[DFT (PBEsol)] Cs2TcBr4I2(100) slab (space group I4/mmm, tetragonal), d_slab = 7.8 Å: workfunction = 5.33 eV
[r2SCAN+SOC] LaAu4(001) slab (space group I4/mmm, tetragonal), d_slab = 9.7 Å: workfunction = 3.84 eV
[DFT (PBEsol)] HfRhSi, slab cut parallel to the (100) plane, roughly 13 Å in thickness, outermost Hf sites occupied by Nb: workfunction = 3.60 eV
[DFT (r2SCAN)] MgIr8, slab cut parallel to the (110) plane, ~12 Å thick ({100} of the parent cubic lattice), outermost Ir replaced by Pt: workfunction = 5.31 eV
[HSEsol] Co4NiAl5 (space group P4/mmm), (110) surface, 6.0 Å film: workfunction = 4.85 eV
[optB88-vdW] Au3In2Bi2(001) slab (space group C2/m, monoclinic), d_slab = 5.7 Å: workfunction = 4.08 eV
[DFT (PBEsol)] Ti3Cu2Ga(110) slab (space group P4/mmm, tetragonal), d_slab = 3.9 Å: workfunction = 3.95 eV
[hybrid DFT (HSE06)] NbMo6 (space group R-3), (10-10) surface, 6.8 Å film: workfunction = 4.34 eV
[DFT (LDA)] AuCu2In4, slab cut parallel to the (100) plane, roughly 11 angstroms thick, using the ordered phase's crystallographic axes: workfunction = 4.45 eV
[DFT (r2SCAN)] ZrRuIrAl(110) slab (space group F-43m, cubic), d_slab = 6.6 Å: workfunction = 4.35 eV
[TM] NbIr2Cu, (100) film, about 8 Å thick ({110} on the underlying tetragonal axes), with Pd for the outermost Cu: workfunction = 4.82 eV
[hybrid DFT (HSE06)] NbW(010) slab (space group Amm2, orthorhombic), d_slab = 9.6 Å: workfunction = 3.91 eV
[HSE12] Ag4Cu (space group P4/nmm), (100) surface, 4.3 Å film (remark: doubtful: the cell's symmetry or starting geometry may have kept it from a lower structure): workfunction = 4.10 eV
[r2SCAN+SOC] Hf2TiN2(001) slab (space group C2/m, monoclinic), d_slab = 22.5 Å: workfunction = 3.16 eV
[r2SCAN+SOC] V2CuGa(010) slab (space group P21/m, monoclinic), d_slab = 9.4 Å: workfunction = 3.94 eV
[DFT (PBEsol)] chromium metal (Cr) (space group Pm-3n, cubic), (001) surface plane, d_slab = 12.9 Å: workfunction = 4.91 eV [experiment: Cr (Im-3m): work function 4.4 eV (polycrystal, preferred literature value)]